Calculated properties

DFT (r2SCAN) gives hexagonal Sn₃PdRh₂Mg₃ [P-62m] an electric field gradient Vzz at Mg of 1.16 ×10²¹ V/m², a Mg quadrupolar asymmetry parameter ηQ of 0.71, an abs(CQ) for Mg of 5.59 MHz, a highest zero-field quadrupole resonance frequency of the Mg nuclei of 1.55 MHz, an electric field gradient Vzz at Rh of 4.37 ×10²¹ V/m² and a Rh quadrupolar asymmetry parameter ηQ of 0.00.
r2SCAN+rVV10 predicts that triclinic C₁₄H₁₂ClN₅ [P-1] has an electric field gradient Vzz at Cl of 34.4 ×10²¹ V/m², a Cl quadrupolar asymmetry parameter ηQ of 0.05, an abs(CQ) for Cl of 67.9 MHz and a highest zero-field quadrupole resonance frequency of the Cl nuclei of 34.0 MHz.
DFT (r2SCAN) predicts that trigonal Ac₂H₂TeSe [P-3m1] has an electric field gradient Vzz at Ac of 16.6 ×10²¹ V/m², an Ac quadrupolar asymmetry parameter ηQ of 0.00, an electric field gradient Vzz at H of -0.30 ×10²¹ V/m², a H quadrupolar asymmetry parameter ηQ of 0.00, an abs(CQ) for H of 0.021 MHz and a highest zero-field quadrupole resonance frequency of the H nuclei of 0.016 MHz.
DFT (r2SCAN) gives cubic Ga₂SiF₆ [Fm-3m] an electric field gradient Vzz at Ga of 0.00 ×10²¹ V/m², an electric field gradient Vzz at Si of 0.00 ×10²¹ V/m², an electric field gradient Vzz at F of 10.0 ×10²¹ V/m² and a F quadrupolar asymmetry parameter ηQ of 0.00.